Crystal & Space group & Functional & States at the Fermi level per eV per atom of its element (Ca 3d) & States at the Fermi level per eV per atom of its element (Rh 4d) & States at the Fermi level per eV per atom of its element (In 5s) & States at the Fermi level per eV per atom of its element (In 5p) \\
\hline
Ca2Rh3In & R-3m & r2SCAN & 0.14 & 0.70 & 0.056 & 0.35 \\